When one impact of a neutral 50 eV Ar atom on rearranged amorphous SiO2 with F (incident along the normal, on a line that passes 0.56 Å from F 1.4 Å below the top and 0.92 Å from Si 2.3 Å below the top, slab at 0 K, depths below the host's highest atom, negative above it) is calculated with r2SCAN molecular dynamics (remark: one trajectory, not a mean; a learned potential made the glass), the projectile dNN (t = 29.5 fs) is 1.76 angstrom, the projectile dNN (t = 41.8 fs) is 2.09 angstrom, the projectile dNN (t = 70.1 fs) is 2.15 angstrom, the projectile dNN (t = 119.4 fs) is 2.78 angstrom, the projectile dNN (t = 189.5 fs) is 2.76 angstrom and the projectile dNN (t = 251.9 fs) is 2.55 angstrom.

When one impact of a neutral 25 eV Ne atom on clean Si(100)-p(2×2) with buckled dimers (incident along the normal, aimed at a point 0.1 Å from the highest Si atom, on a line that passes 0.10 Å from Si at the top and 1.82 Å from Si 1.4 Å below the top, slab at 0 K, depths below the host's highest atom, negative above it) is calculated with r2SCAN molecular dynamics (remark: one trajectory, not a mean), the projectile dNN (t = 0.8 fs) is 3.28 angstrom, the projectile dNN (t = 5.1 fs) is 2.63 angstrom, the projectile dNN (t = 9.3 fs) is 1.99 angstrom, the projectile dNN (t = 13.8 fs) is 1.39 angstrom, the projectile dNN (t = 17.1 fs) is 1.16 angstrom and the projectile dNN (t = 29.6 fs) is 2.55 angstrom.